First-principles data

rhombohedral IrNi₂AgO₆ (R3) / r²SCAN (remark: doubtful) / DOS near EF (about ±0.4 eV) 0.564 states/eV per atom / spin polarization near EF 5.32 % / largest local magnetic moment (spin contribution) 1.437 μ_B
PtBiSb (P213), (001) surface, 13.2 Å film / r²SCAN / DOS near EF (about ±0.2 eV) 0.280 states/eV per atom
tetragonal Zr₃Co₂Cu (110) (P4/mmm), t_film = 4.5 Å / EAM (force field) / surface formation energy 2.04 J/m^2
hexagonal Ti₂NSb (112̄0) (P6₃/mmc), t_film = 8.0 Å / r²SCAN / DOS near EF (about ±0.2 eV) 0.610 states/eV per atom
La2AsSe (I41/amd), (001) surface, 9.1 Å film / r²SCAN / mean distance to the closest neighbouring atom 3.013 angstrom / z_max − z_min of the slab's atomic positions 6.298 angstrom / minimum nearest-neighbour distance 2.945 angstrom
cubic MgSc₃O (Pm3̄m), neutral Sc vacancy defect, supercell size: 40 atoms, reference: pure elements / OFR2 (remark: doubtful: it includes the strain energy of another functional's geometry) / energy of formation 1.68 eV
trigonal Ni₂CuIn₂ (112̄0) (P3m1), t_film = 8.4 Å / GGA-PBEsol / surface formation energy 1.20 J/m^2
orthorhombic LaPt₃Al₂ (Cmcm), neutral La vacancy defect, supercell size: 24 atoms, reference: pure elements / OFR2 (remark: doubtful: it includes the strain energy of another functional's geometry) / energy of formation 4.89 eV